First-principles data

According to DD-r²SCAN, Hg on Al's site in alpha-Al2O3 (R-3c) (net spin 1 μB at charge 0 and 0 μB at charge -1) (remark: such values missed their lab check) has a reorganisation energy λ for q = 0, starting at the q = -1 equilibrium geometry of 1.22 eV, a Huang-Rhys parameter for charge state 0, from the relaxed geometry of charge state -1 of 41, an effective phonon energy at charge 0, 0/-1 configuration coordinate of 22 meV, a reorganisation energy λ for q = -1, starting at the q = 0 equilibrium geometry of 1.38 eV, a Huang-Rhys parameter for charge state -1, from the relaxed geometry of charge state 0 of 51 and an effective phonon energy at charge -1, 0/-1 configuration coordinate of 21 meV.
According to HSE06 on r²SCAN geometries, an O atom (bonded to 3 Ga; 2.66 Å from the defect) at an O vacancy holding one H (charge -1; as H on metal; the missing O was bonded to 1 In and 2 Ga; nearest metals Ga at 1.6 Å, Ga at 2.0 Å, In at 2.2 Å, Ga at 3.3 Å and Ga at 3.3 Å) in amorphous ternary oxide containing indium and gallium in a mole ratio of 1 to 5 (remark: such values missed their lab check; a learned potential made the glass; metals trap two of the electrons, and in HSE06 such forms are almost never as stable as charge +1) has a ¹⁷O NMR quadrupolar coupling parameter C_Q of 4.75 MHz.
According to DD-PBE0 on HSE06 geometries, a complex of a Mg-on-Hf substitution and a C-on-O substitution in ordered Hf0.5Zr0.5O2 (Pc) (polar orthorhombic phase, Hf and Zr in alternate (001) planes, charge +1, spin 1/2, on the O site with 2 Hf and 1 Zr at a mean 2.11 Å, about C1 symmetry, nucleus: Zr with 7 O at 2.10 to 2.30 Å, 2.98 Å from the atom with the most spin) (remark: this charge is never the stable one; the isotropic part is numerically unsure by about 3 MHz; the isotropic part lacks core polarization) has an isotropic ⁹¹Zr HFCC of -20.6 MHz.
At the DD-r²SCAN level, interstitial H in zinc-blende GaP (F-43m) (net spin 1 μB at charge 0 and 0 μB at charge -1, in a metastable form at charge 0) (remark: one charge is never the lowest (negative U); other motions may carry the capture; such barriers missed their lab check, and real ones can be far lower) shows an electron capture barrier from Marcus theory (initial charge state 0) of 0.60 eV.
At the r²SCAN on rescaled PBEsol geometries level, a self-supporting film (orientation (0001), thickness 1.19 nm) of Co (cobalt) (P63/mmc) (6 atomic planes, ordered array of 9.6 Cl adatoms per nm² on the upper surface) (remark: not checked against measurements; the adsorbed atoms are so close that they probably repel and overlap) shows a [E(slab + n Cl) − E(slab) − (n/2) E(Cl2)]/n without ZPE of -1.00 eV.
At the ωB97X-D3(BJ) level, the formation of RhH2(SiH3)(PF3)3 from RhH(PF3)3 and SiH4 by gas-phase oxidative addition shows an internuclear distance R(Si-H) of the ruptured bond in the reaction product of 2.51 Å, a MBO(Si···H) for the cleaved bond in the product of 0.08, a r_Rh–Si (new bond, product geometry) of 2.38 Å, a BO_Mayer(Rh–Si) of the new bond in the product of 0.84, a r_Rh–H (new bond, product geometry) of 1.59 Å and a BO_Mayer(Rh–H) of the new bond in the product of 0.80.
According to r²SCAN ΔSCF on r²SCAN+rVV10 geometries, a Ti atom (bonded to 4 Cl, and to As of the surface) of intact adsorbed TiCl4 on clean GaAs(110) surface (areal coverage of 0.74 per square nanometer) (remark: its lab check passed, but had no case like this; its calibration, in a metal, may not carry over; less sure, as electrons probably drifted into a level that the hole pulls down; less sure for a transition metal in a compound) has a Ti 2p3/2 BE (vs. E_vac of the adsorbate-free surface, one-point calibration to experiment) of 461.20 eV.
At the PBEsol on HSE06 geometries level, a complex of a Si-on-Hf antisite and a F-on-O substitution in hafnon (hafnium silicate) (charge +2, spin 1/2, about C1 symmetry, nucleus: Hf with 8 O at 2.05 to 2.56 Å, 2.15 Å from the atom with the most spin) (remark: the isotropic part lacks core polarization) shows a ¹⁷⁷Hf Fermi contact hyperfine interaction of -11.1 MHz and a ¹⁷⁷Hf dipolar HFC A_dip (A∥ = A_iso + 2A_dip) of 0.23 MHz.
At the CCSD(T)//ωB97X-D3(BJ) level, the gas-phase ion-pair formation e⁻ + LaH(NMe2)2 → La(NMe2)2⁺ + H⁻ + e⁻ (remark: not checked against measurements) shows a 0 K thermochemical limit for the reaction of 6.76 eV.
At the rev-vdW-DF2 level, an ordered monolayer of the aminosilane C22H49NSi (O-H* + R-SiMe2(NMe2) → O-SiMe2R* + HNMe2, R = octadecyl) on hydroxylated rutile SnO2(110), with 4.7 terminal OH and 4.7 bridging OH per nm² (coverage 2.33 molecules nm⁻², 1 per surface cell) (remark: this kind of calculation missed its lab check; sensitive to the slab's thickness; such tilts were far too large) shows a chain tilt θ_t away from the perpendicular to the surface of 65 degrees.
According to GGA-PBEsol, Mo(i) migration in alpha-quartz germanium dioxide (path: the lowest for long-range travel along one line, charge +2) (remark: a rival form or path lies close; not checked against measurements) has an activation volume for migration (positive when the barrier increases with pressure) of -5.8 Å^3.
At the one-shot HSE06 on r²SCAN+rVV10 orbitals and geometries level, a free-standing (010) slab of polar orthorhombic (Pca21) HfO2 with 6 cation layers (polar axis c, 2×1 cell, bare, doped with 2 N for O and 1 O vacancy per 53 Å² cell, dopants in the outermost cation layer at the face with the higher vacuum level before doping) (remark: not checked against measurements) shows a solution energy with NH3 consumed and H2O released of 2.455 eV per N.
At the transition-state theory on r²SCAN+rVV10 level, a single adsorbed Al atom on Al(111) surface-alloyed with Ga to 25% of the top layer (remark: not checked against measurements; the added element's arrangement is assumed; only a scale, as the barrier is under 3 kT) shows a single-path hopping rate in the most favorable direction at 25 °C of 2.1e+11 s⁻¹, a single-path hopping rate in the most favorable direction at 100 °C of 3.6e+11 s⁻¹, a single-path hopping rate in the most favorable direction at 250 °C of 6.6e+11 s⁻¹ and a single-path hopping rate in the most favorable direction at 400 °C of 9.2e+11 s⁻¹.
At the r²SCAN+rVV10 level, tantalum cluster (n = 4) on a bare ZrN(100) substrate (lowest-energy isomer identified, without surface reaction) (remark: this method missed its lab check) shows an energy released per atom when isolated adatoms aggregate into the cluster (positive if exothermic) of 1.75 eV, an adatom detachment energy (one atom, final state an isolated adatom) of 3.30 eV, an excess energy per atom relative to the bulk metal of 1.74 eV, an E_b/n relative to isolated gas-phase atoms (positive = bound) of 6.56 eV and an energy cost of dividing into two surface-bound clusters with 2 and 2 atoms of 2.94 eV.
According to r²SCAN-D4//ωB97X-D3(BJ), the gas-phase dissociative ionization e⁻ + VEt4 → VEt3 + C2H5⁺ + 2 e⁻ (remark: not checked against measurements) has a 0 K thermochemical limit for the reaction of 10.26 eV.
At the optB88-vdW//rev-vdW-DF2 level, dissociation of adsorbed cyclo[C(CH2)CCHCHCH] into adsorbed cyclo[C(CH)CCHCHCH] and adsorbed H on the Si-terminated ZrSi2(021) slab (axis convention c < a < b) (remark: not checked against measurements) shows a surface reaction energy ΔE, each adsorbate in its own cell of -0.28 eV.
According to r²SCAN-D4/SMD//B3LYP-D4, NH3-assisted hydrolysis of the Ge–Ge bond in the germanium cluster model Ge(OH)3-GeH3 in aqueous solution (3 extra explicit H2O, [etchant] = 1 M, associative pathway) (remark: this method missed its lab check) has a ΔG(separated reactants → reactant complex) at 25 °C of 13.8 kJ/mol, a ΔG‡(TS1) vs. separated reactants (Ge–O formation + H transfer, 25 °C) of 35.4 kJ/mol, a free energy of intermediate 1 (adduct) at 25 °C with respect to the separated reactants of 29.7 kJ/mol, a ΔG(TS2, Ge–Ge cleavage) vs. separated reactants at 25 °C of 94.1 kJ/mol, a G_rel of intermediate 2 after bond scission and attachment of a new group to the center (25 °C, reference: separated reactants) of 87.5 kJ/mol and a free energy of the H-transfer transition state TS3 relative to the isolated reactants at 25 °C of 89.1 kJ/mol.
At the RPBE//rev-vdW-DF2 level, the reaction SiH3CH3* → CH3* + SiH3* on Si-terminated TaSi2(10-12) precovered with 7.9 CH3 per nm² (slab cell with a surface area of 1.53 nm²) (remark: the layer has a lower arrangement that the search missed; the barrier may be too high, as the path starts above the reactants' lowest state; the surface itself rearranges; counts from the reactant's rearranged layer; the top may be too high, as its layer is in a higher form than the reactant's; the clean surface's value is doubtful; further bonds break past the saddle) shows an E_TS(covered) − E_TS(clean), both relative to the gas phase of 2.15 eV.
According to PBEsol ΔSCF on r²SCAN+rVV10 geometries, a Ta atom (in C8H19N2Ta; bonded to 2 N, and to 2 O of the surface) of the adsorbed product of the step O-H* + O-Ta(NtBu)(NEt2)2* → (O)2Ta(NtBu)(NEt2)* + HNEt2 (earlier: Ta(NtBu)(NEt2)3 binds at O-H and loses NEt2 as HNEt2) on amorphous Ta2O5 with 4.7 OH per nm² (coverage 0.79 per nm²) (remark: its lab check passed, but had no case like this; one small patch, and a learned potential made the glass; the surface is metastable, as it has a lower form; its calibration, in a metal, may not carry over; the product may have lower forms; less sure for a transition metal in a compound) has a Ta 4f7/2 BE (vs. E_vac of the adsorbate-free surface, one-point calibration to experiment) of 28.56 eV.
According to r²SCAN+rVV10, one Re atom on free-standing monolayer 1H-MoS2 with three empty S columns about one ring (remark: not checked against measurements; a trap on the path costs more to leave; leaving the opening costs more) has an E_b for penetration through the sheet, from the landing site of 0.92 eV.
At the CCSD(T)//ωB97X-D3(BJ) level, the gas-phase dissociation GeCl2(NHMe2) → GeCl2 + HNMe2 (remark: not checked against measurements) shows an energy required to break the bond at T = 0 K of 1.20 eV.
According to LDA on r²SCAN+rVV10 geometries, a (0001)-cut slab of B4 (wurtzite, P63mc) AlN with 7 cationic layers and vacuum on both sides (2×2 cell, 3 OH⁻ on the positive face and 3 H⁺ on the negative face, 1 Sc substituting Al per 33 Å² cell, dopants in the outermost cation layer of the negative face) (remark: the same calculation in r2SCAN+rVV10 missed its lab check) has an energy of segregation from the centre of the film (negative if favourable) of 0.120 eV per Sc.
According to PBEsol ΔSCF on r²SCAN+rVV10 geometries, a C atom (bonded to H, 2 C and Ni; one of 4 alike) of intact adsorbed NiCp2 on adsorbate-free Ru (0001) facet (areal coverage of 0.99 per square nanometer) (remark: not checked against measurements; partly dissociated, with a bond stretched by over 18%) has a shift in C 1s core ionisation energy (binding energy plus adsorbate-free surface work function) relative to carbon attached to 4 H in CH4 gas of -1.37 eV.
At the HSE06 on r²SCAN geometries level, an O atom (bonded to 1 In, 1 Ga and 1 Zn; 3.18 Å from the defect) at an O vacancy (charge 0; the missing O was bonded to 1 In, 1 Ga and 1 Zn; nearest metals Ga at 1.7 Å, Zn at 1.9 Å, In at 2.4 Å, Zn at 3.0 Å and Zn at 3.5 Å) in amorphous In-Ga-Zn oxide (In:Ga:Zn = 4:2:3) (remark: such values missed their lab check; a learned potential made the glass) shows a ¹⁷O NMR quadrupolar coupling parameter C_Q of 5.05 MHz.
At the RPBE on rescaled r²SCAN geometries level, interstitial B paired with interstitial C in Mo (molybdenum) (Im-3m) (108-site supercell, B–C distance 2.87 Å, 2 shared host neighbors, B coordinated by 6 Mo and C by 6 Mo) (remark: not checked against measurements; the interaction reaches far, so further shells and periodic images may matter) shows a binding energy (positive for attraction) of 0.370 eV.
At the HISS level, a regular Si-O bond near the interface of SiO2 on 4H-SiC(11-20) (0.2 Å into the 4H-SiC from interface 1, total charge 0, reaction: Si-O + H2O → Si-OH + H-O) (remark: one path at one site in one model; may include a change elsewhere in the stack; not checked against measurements) shows an E_a (forward) of 3.47 eV.
At the optB88-vdW//rev-vdW-DF2 level, the surface reaction Ni(CH3N(CH3)CH2C(CH3)O)(ads) → Ni(ads) + CH3N(CH3)CH2C(CH3)O(ads) on NiAl(100) (Al termination) (remark: this method puts whole depositions too far uphill) shows a surface reaction energy ΔE, each adsorbate in its own cell of -0.42 eV.
At the r²SCAN+rVV10 level, Sr- and Nb-codoped o-Hf0.5Zr0.5O2 (Pca2₁), Sr at 6.25% and Nb at 12.5% of the cation sublattice (fully relaxed Hf13Zr13Nb4Sr2O64 supercell, one special quasi-random structure) shows an effective coordination number of niobium of 6.2, a d_mean(Nb), bond length of 2.036 Å, an effective coordination number of hafnium of 6.6, a d_mean(Hf), bond length of 2.128 Å, an effective coordination number of zirconium of 6.5 and a d_mean(Zr), bond length of 2.142 Å.
At the HSE level, substitutional gallium (Ga_Si) near the interface in an amorphous SiO2-on-InGaZnO4 stack, both layers amorphous (within a-SiO2, 1.3 Å beyond interface 1, first shell of 4 O) (remark: one site in one model; a metastable level; this method missed its lab check) shows a Fermi level above the amorphous InGaZnO4 VBM at which charge states 0 and -1 have equal formation energy of 0.65 eV, a trap level (0/-1) below E_C of a-InGaZnO4 of 1.97 eV, a Fermi level above the amorphous SiO2 VBM at which charge states 0 and -1 have equal formation energy of 1.12 eV and a trap level (0/-1) below E_C of a-SiO2 of 6.36 eV.
According to HSE06 on r²SCAN geometries, an O atom (bonded to 1 In and 2 Ga; 3.83 Å from the defect) at interstitial H (charge -1; as a hydroxyl; nearest metals Ga at 2.5 Å, Ga at 2.6 Å, In at 2.6 Å, Ga at 2.8 Å and In at 2.8 Å) in amorphous ternary oxide containing indium and gallium in a mole ratio of 1 to 2 (remark: such values missed their lab check; a learned potential made the glass; metals trap two of the electrons, and in HSE06 such forms are almost never as stable as charge +1; includes a lasting rearrangement of the glass) has a ¹⁷O NMR quadrupolar coupling parameter C_Q of 5.63 MHz.
At the B2GP-PLYP-D3(BJ)//ωB97X-D3(BJ) level, the gas-phase dissociative ionization e⁻ + Sc(NEtMe)2(OH) → Sc(NEtMe)(OH)⁺ + NEtMe + 2 e⁻ (remark: not checked against measurements) shows a 0 K thermochemical limit for the reaction of 9.02 eV.
According to harmonic transition-state theory on r²SCAN+rVV10//rev-vdW-DF2, the reaction SiN(CH3)2* → N(CH3)2* + Si* on Sc/Si-terminated ScSi(010) (axes c < a < b) (remark: the same calculation in rev-vdW-DF2 missed its lab check on barriers) has a log10(k_f/s⁻¹) at 200 °C of 9.2, a log10(k_f/s⁻¹) at 300 °C of 9.9, a log10(k_f/s⁻¹) at 400 °C of 10.4 and a log10(k_rev/s⁻¹) at 300 °C, per site at unit coverages of 4.6.